formula	space group	theory	total magnetic moment per atom [μ_B/atom]
double perovskite MoMnBa₂O₆	Fm-3m	DFT-r2SCAN	0.50